Computed values

At the r2SCAN meta-GGA level, a (101)-oriented surface of NiSrGe (Pnma, no. 62) (Sr-terminated, with Ge beneath) shows a surface energy per unit area of 0.77 J m⁻².
According to HSE06 hybrid DFT, a (010)-oriented surface of CdSO4 (Cmcm, no. 63) (terminated by 2 O, with S beneath, from the bulk band edges) has an electron affinity (EA) of 4.45 eV.
According to r2SCAN meta-GGA, the (100) surface of SrZnPF (P4/nmm) (ending in SrZnPF over SrZnPF) has a surface energy per unit area of 0.83 J m⁻².
At the HSE06 hybrid DFT level, Sn on Bi's site in BiInTe2 (R3m) (remark: The perfect crystal gains by a distortion that a defect or a carrier set off in another calculation, so it is probably unstable at 0 K, and these numbers are for the undistorted form) shows a (0/1-) thermodynamic transition level above the valence band edge of 0.00 eV and a (0/1-) thermodynamic transition level below the conduction band edge of 0.15 eV.
At the r²SCAN+rVV10 with HSE06 band edges level, As on Se's site in GaSe (C2/m) (site 4i at 0.34 0 0.32, in the growth that favours it most) shows a defect formation energy at the valence band maximum (q = 0) of 1.35 eV and a defect formation energy at the valence band maximum (q = -1) of 1.59 eV.
At the r²SCAN+U level, a random solid solution of Y0.75Pr0.25VO3 (Pnma, no. 62) shows a mean nearest-neighbour Y–O distance of 2.44 Å and a mean nearest-neighbour Pr–O distance of 2.51 Å.
At the HSE06 hybrid DFT level, Cu vacancy in CuInTe2 (I-42d) shows a (0/1-) thermodynamic transition level above the valence band edge of 0.04 eV and a (0/1-) thermodynamic transition level below the conduction band edge of 0.98 eV.
At the r²SCAN with HSE06 band edges level, a C_O center in WLa2O6 (Pmn21, no. 31) (4b lattice site, (x, y, z) = (0.24, 0.8, 0.23), growth limit where this defect forms most easily) shows a defect formation energy at the valence band maximum (q = +4) of -7.24 eV, a defect formation energy at the valence band maximum (q = +3) of -4.38 eV, a defect formation energy at the valence band maximum (q = +1) of 1.13 eV, a defect formation energy at the valence band maximum (q = 0) of 4.10 eV, a defect formation energy at the valence band maximum (q = -1) of 7.43 eV and a defect formation energy at the valence band maximum (q = -2) of 10.22 eV.
According to r2SCAN meta-GGA, a (110)-oriented surface of YSrBS4 (P21/m, no. 11) (B-terminated, with a half-occupied layer of S and 2 S beneath) has a calculated E_g,surf of 2.10 eV.
According to HSE06 hybrid DFT, the (11-20) surface of CdGaSbSe (R3m) (ending in CdGaSbSe over CdGaSbSe, from the bulk band edges) has an electron affinity (EA) of 4.18 eV.
According to r²SCAN+U, a (10-12)-oriented surface of hexagonal perovskite WCr2Ba3O9 (terminated by Ba (out of BaO2), with a half-occupied layer of Ba, 2 O (out of BaO2), Cr, 2 O, O, Ba, Cr2W2O8, Ba, O, 2 O, Cr and BaO2 beneath, from the bulk band edges) has an electron affinity (EA) of 1.24 eV.
According to r2SCAN meta-GGA, an electron trapped by its own lattice distortion in Zn3Se2S (Cc, no. 9) (remark: no self-trapped carrier was found) has an energy gain of the trapped state over the delocalized state of 0.00 eV.
At the r2SCAN meta-GGA level, a (104)-oriented surface of Ga4Co3Mn (P4/mmm, no. 123) (Ga4Co3Mn-terminated, with Ga4Co3Mn beneath) shows a surface energy per unit area of 1.43 J m⁻².
At the r²SCAN with HSE06 band edges level, a H_i center in ZnY2O4 (C2/m, no. 12) shows a (1+/1-) thermodynamic transition level above the valence band edge of 2.73 eV and a (1+/1-) thermodynamic transition level below the conduction band edge of 1.90 eV.
At the r2SCAN meta-GGA level, a (001)-oriented surface of InZnMg2 (P4/mmm, no. 123) (Mg-terminated, with Zn beneath and, on the other side, In-terminated, with Mg beneath) shows an avg. surface energy γ_s of 0.69 J m⁻² and a mean tensile surface stress τ (in-plane average) of 0.4 N/m.
At the r²SCAN with HSE06 band edges level, a Ge_Zn center in Zn2Ge2AsP3 (C2, no. 5) (at the chemical potential limit most favorable to the defect) shows a defect formation energy at the valence band maximum (q = +2) of -0.24 eV, a defect formation energy at the valence band maximum (q = +1) of 0.77 eV, a defect formation energy at the valence band maximum (q = 0) of 1.98 eV, a defect formation energy at the valence band maximum (q = -1) of 4.05 eV and a defect formation energy at the valence band maximum (q = -2) of 5.52 eV.
According to r²SCAN+rVV10 with HSE06 band edges, interstitial Cd in Cd2ZnSe3 (Imm2) (in the growth that favours it most) (remark: further charges may be stable) has a defect formation energy at the valence band maximum (q = +2) of -0.70 eV, a defect formation energy at the valence band maximum (q = +1) of 0.94 eV and a defect formation energy at the valence band maximum (q = 0) of 2.63 eV.
According to r2SCAN meta-GGA, the (101) surface of TmVO4 (I41/amd) (ending in Tm over 2 O) has a surface energy per unit area of 1.10 J m⁻².
At the r²SCAN+rVV10 level, a neutral O vacancy in CH3CsN2O (P212121) (O-rich) shows a ΔE_f of 4.55 eV.
At the r2SCAN meta-GGA level, a (01-12)-oriented surface of MoCa3O6 (R-3, no. 148) (CaO2-terminated, with Ca beneath, from the bulk band edges) shows an electron affinity (EA) of 1.90 eV.
At the r²SCAN with HSE06 band edges level, a B_S center in SrB2S4 (P21/c, no. 14) (at (0.47, 0.2, 0.06), Wyckoff 4e, for the growth condition that minimizes the defect's E_f) (remark: further charges may be stable) shows a defect formation energy E^f for a mid-gap Fermi level of 3.22 eV.
According to r2SCAN meta-GGA, a (101)-oriented surface of InPd5Se (P4/mmm, no. 123) (terminated by a half-occupied layer of Pd, with Pd and Pd beneath) has a work function φ of 4.56 eV.
At the r2SCAN meta-GGA level, a (111)-oriented surface of Tl3Gd (Pm-3m, no. 221) (Tl3Gd-terminated, with Tl3Gd beneath) shows a direction-averaged surface stress (tensile positive) of 1.5 N/m.
At the HSE06 hybrid DFT level, the Ca_Hf–Ta_Hf complex in m-HfO2 (remark: the host may rearrange around Ca_Hf–Ta_Hf(+1); shallow levels aren't counted) shows a highest stable charge state of 1 e.